First-principles data

With r2SCAN+rVV10, we obtain for wurtzite ZnO alloyed with Mg at 50% of the cation sites ((0001) film at 0% biaxial strain, one quasi-random Zn24Mg24O48 cell, single domain) (remark: not checked against measurements) a piezoelectric modulus e33 of 1.54 C/m2, a piezoelectric modulus e31 of -0.66 C/m2, a piezoelectric modulus e15 of -0.46 C/m2 and an effective piezoelectric stress coefficient e31,f of a clamped film of -1.57 C/m2.
Calculations on a Ga atom (neighbours O at 1.76, 1.77 and 1.80 Å; nearest metal Ga at 2.94 Å; 2.39 Å from the defect) at an O vacancy (charge +2; the missing O was bonded to 1 In, 1 Ga and 2 Zn; nearest metals Ga at 2.4 Å, In at 2.5 Å, Zn at 2.5 Å, Zn at 2.8 Å and Ga at 3.2 Å) in amorphous InGaZnO4 of low density (5.53 g/cm³) with r²SCAN (remark: such values missed their lab check; a learned potential made the glass) yield a ⁷¹Ga QCC (C_Q) of 63.4 MHz and an electric field gradient asymmetry parameter of 0.20.
With r2SCAN+rVV10, we obtain for GaMe3 adsorbed on bare α-MoO3(010) (coverage 0.77 per nm², reacted: split into GaCH3 (on O) and C2H6 (unbound), 2 Ga-C bonds opened and 1 C-C bond formed) (remark: not checked against measurements; electrons probably enter the slab's conduction band, so it's sensitive to the cell and method; other products may be lower) an E_ads for reactive adsorption from the gas phase (negative if exothermic) of -2.10 eV.
With r²SCAN, we obtain for interstitial Cr in monoclinic HfO2 (P21/c) a nearest-neighbour distance d_NN of Cr (neighbour: O), charge +5 of 1.74 angstrom, a nearest-neighbour distance d_NN of Cr (neighbour: O), charge +4 of 1.81 angstrom, a nearest-neighbour distance d_NN of Cr (neighbour: O), charge +3 of 1.91 angstrom, a nearest-neighbour distance d_NN of Cr (neighbour: O), charge +2 of 1.93 angstrom, a nearest-neighbour distance d_NN of Cr (neighbour: O), charge +1 of 1.97 angstrom and a nearest-neighbour distance d_NN of Cr (neighbour: O), charge 0 of 2.01 angstrom.
Calculations on interstitial O in a stack of monoclinic HfO2(010) between TiN(001) electrodes with 7.5 more O per nm² (in the electrode's outer plane at interface 2, 9.4×10¹³ per cm²) with LAK (remark: one site in one model; the defect moves or rebonds away from this site) yield a net Bader charge of the O atom of -1.31 e.
Calculations on Co-for-Se substitution in a freestanding 2H-phase MoSe₂ monolayer with HSE06 (remark: may be a broken-symmetry spin state; such sites, shapes and spins missed their lab check) yield a net spin magnetic moment (q = 0) of 1 μ_B.
Calculations on polar o-HfO₂ co-doped on the cation sublattice with Y (12.5%) and Nb (12.5%) (stress-free, one quasi-random Hf24Y4Nb4O64 cell) with GGA-PBEsol (remark: not checked against measurements) yield a lattice constant a of 5.245 angstrom, a lattice parameter b of 5.038 angstrom and a unit-cell parameter c of 5.066 angstrom.
With rev-vdW-DF2, we obtain for H2 adsorbed on Ru(0001) precovered with 2.0 tmm per nm² (1.02 nm² cell, tmm: trimethylenemethane) (remark: this method missed its lab check on clean surfaces; it may split as it lands) a ΔE_ads relative to the clean surface (positive = weaker adsorption) of 0.10 eV.